InGaBP3 in P63mc, -2% biaxial strain in the (0001) plane by PET-OMAD-S (machine-learned potential) (remark: without LO-TO splitting) => ω_max(Γ) 687 1/cm
trigonal SnGe in P3̄m1, ε_biax = +0.8% in the (0001) plane by SevenNet-0 (machine-learned potential) => E_strain 0.525 meV per atom, average in-plane normal stress (+ tensile, − compressive) 0.369 GPa
tetragonal Ba₂IrZnN in P4/mmm by PBEsol => unit-cell parameter a 5.699 angstrom, unit cell dimension c 3.753 angstrom, calculated density 7.442 g cm⁻³, nearest-neighbor distance averaged over all atoms 2.573 angstrom
monoclinic Ga₄TeS₃Se₂ in Cm by HSE06 => calculated density 3.993 g cm⁻³, nearest-neighbor distance averaged over all atoms 2.351 angstrom, unit-cell parameter a 12.61 angstrom, lattice parameter b 7.094 angstrom, unit cell dimension c 7.069 angstrom, angle between the a and c axes of the conventional cell 119.6 degrees
monoclinic IrAgCu₃ in Cm, ε_biax = +3.6% in the (001) plane by PBEsol => softest optical mode frequency at q = 0 (negative if unstable) 55.60 1/cm
Cu7Al in P-6m2 by HISS+SOC => theoretical energy band gap 0.0 eV
Sc6Ni2PdZn3 in Cmmm by PBEsol => longitudinal sound velocity vl (polycrystalline) 5.330 km/s, polycrystalline shear wave velocity 2.846 km/s, Debye temperature (elastic) 368.2 K
monoclinic NaO₂Cl in C2/c, uniaxial strain ε = +1% along [001] by r2SCAN => theoretical energy band gap 3.0 eV
tetragonal zinc indium selenide in P4̄2m, ε_biax = -1% in the (001) plane by LDA => E_strain 0.868 meV per atom, average in-plane normal stress (+ tensile, − compressive) -0.559 GPa
tetragonal CuGa₃As₂Se₂ in P4̄m2, at 4.5 GPa by PET-MAD-S 1.6 (machine-learned potential) (remark: without LO-TO splitting) => ω_max(Γ) 289 1/cm
Lu3ScS8 in P1 by r2SCAN => effective mass of electrons 0.46 m0
orthorhombic La₂SeO₅ in Aem2 by SevenNet-l3i5+D3(BJ) (machine-learned potential) (remark: without LO-TO splitting) => ω_max(Γ) 789 1/cm
rhombohedral Ag₅Pd in R32, in the unit cell of Ag₅In by PBEsol => N(E) within ~0.2 eV of EF 0.298 states/eV per atom
cubic NaAg₃HfSe₄ in P4̄3m by PET-OMAD-S (machine-learned potential) (remark: without LO-TO splitting) => ω_max(Γ) 241 1/cm
FePt2Ni in P4/mmm, -0.5% biaxial strain in the (001) plane by r2SCAN+rVV10 => net magnetic moment μ 1.3 μ_B/atom
tetragonal BaCa₃Se₄ in P4/mmm, at 2 GPa by r2SCAN => volume per atom 28 Å3/atom
tetragonal Hf₂Sn in I4/mcm by LDA => volume per atom 21 Å3/atom
hexagonal CaY₃ in P6̄m2 by HISS => theoretical energy band gap 0.0 eV
hexagonal ScAl₃O₆ in P6̄m2 by PBEsol (remark: without LO-TO splitting) => ω_max(Γ) 881 1/cm
monoclinic YClI₂ in C2/m by r2SCAN+D3(BJ) => effective mass of electrons 1.38 m0
tetragonal K₂ClBr in P4/mmm by r2SCANh => volume per atom 34 Å3/atom
Cs3RbAuBr3 in Amm2 by PBEsol => shear modulus (VRH average) 5.61 GPa, VRH-averaged elastic modulus E 14.57 GPa, highest phonon frequency at q = 0 for the cell used in the calculation 84.89 1/cm, E_mix (ref. Cs₄AuBr₃ and Rb₄AuBr₃, both Cmmm) 3.436 meV per atom, Poisson's ratio (Voigt–Reuss–Hill average) 0.300, longitudinal sound velocity vl (polycrystalline) 2.144 km/s
tetragonal NbRhCoZn in I4̄m2, at 20 GPa by PBEsol (remark: without LO-TO splitting) => ω_max(Γ) 271 1/cm
AgLaZnIn2 in I-4m2 by r2SCAN => N(E) within ~0.2 eV of EF 0.399 states/eV per atom, ħω_p (directional average) 5.141 eV, free-carrier plasma energy in the ab plane 4.902 eV, unscreened plasma frequency along c 5.587 eV, product of resistivity and electron mean free path, averaged over directions 15.56 10⁻¹⁶ Ω m², in-plane ρλ product 17.10 10⁻¹⁶ Ω m²
tetragonal ZrTiPd in P4/nmm, ε_biax = +0.8% in the (001) plane by PBEsol => softest optical mode frequency at q = 0 (negative if unstable) 88.30 1/cm
Al2NP in Pmn21 by HISS => theoretical minimum vertical band gap 1.579 eV
ScMgAu2 in P4/mmm by HSE06 => E_form -0.7 eV atom⁻¹
tetragonal CsK₄CuO₂Se in P4/mmm, uniaxial ε_[001] = +1.5%, ε⊥ = 0 by HISS => theoretical energy band gap 3.1 eV
monoclinic TaNb₃As₄ in C2 by PBEsol+DMFT => theoretical energy band gap 0.0 eV
3R-silver aluminum oxide by PBEsol on HSE06 bands+SOC => in-plane (ab) hole mobility at 300 K 16.02 cm²/Vs, out-of-plane (c-axis) hole mobility at 300 K 15.30 cm²/Vs, μp (∥ stress, 300 K) 16.02 cm²/Vs, mean transverse hole mobility μh (⊥ loading axis, T = 300 K) 15.66 cm²/Vs
monoclinic K₆Au₂IBr₃ in C2 by PET-MAD-S 1.6+D3(BJ) (machine-learned potential) => B0 15 GPa
Sc2TiCu3 in Cmmm by PBEsol => softest optical mode frequency at q = 0 (negative if unstable) 22.60 1/cm